Computed values

Q: What does GGA-PBEsol give for tetragonal Au₃V₂ [P4/nmm] (remark: doubtful)?
A: The formation energy per atom is -0.01 eV per atom.